Computed values

Calculations on tetragonal TlAgF₆ (P4/mnc, tetragonal) with HSE06 yield a calculated band gap of 3.1 eV.

Calculations on monoclinic Ca₂Rh₂Sb (C2/c, monoclinic) with r2SCAN yield a calculated band gap of 0.0 eV.